Simulation summary

Cd2P2O7 (space group C2/m) by PET-MAD-S 1.6 (machine-learned potential) => shear modulus (Hill average) 44.13 GPa, Young's modulus (Hill average) 117.7 GPa, Poisson's ratio (Hill average) 0.334, longitudinal speed of sound in a polycrystal 6.051 km/s, transverse speed of sound in a polycrystal 3.023 km/s, elastic Debye temperature 435.5 K
Ti2CO2 (space group I-4m2), pressure: 2 GPa by DFT-PBE => change in volume -9.091 %